First-principles data

crystal; system; theory; remark; result
decomposition step of surface-bound cyclic CCHCHCH(O)CHCH to cyclic CCCHCH(O)CHCH plus adsorbed H on Ir(100); -; r2SCAN+rVV10//rev-vdW-DF2; the same calculation in rev-vdW-DF2 missed its lab check; activation barrier from the adsorbed reactant 0.61 eV
bond-breaking step MoF6* → MoF5* + F* on boron-precovered molybdenum (321), 16.2 B nm⁻²; 1.11 nm² surface supercell; r2SCAN+rVV10//rev-vdW-DF2; "the same calculation in rev-vdW-DF2 missed its lab check on clean surfaces' barriers; the surface itself rearranges; the search may have missed a lower arrangement of the layer; DFT didn't follow the whole path"; "activation barrier from the adsorbed reactant 1.07 eV; energy of the transition state relative to the gas-phase reactant -1.50 eV"
the reaction Rh(CH2CHCH2)(CO)2* → Rh(CH2CHCH2)(CO)* + CO* on Rh(111) precovered with 6.0 NH per nm²; 1.01 nm² cell; optB88-vdW//rev-vdW-DF2; "the same calculation in rev-vdW-DF2 missed its lab check on clean surfaces' barriers; the layer rearranges into a higher form than its reference, and a lower one may exist"; "activation barrier from the adsorbed reactant 0.15 eV; energy of the transition state relative to the gas-phase reactant -2.24 eV; energy of the transition state less that on the clean surface, both relative to the gas 0.75 eV"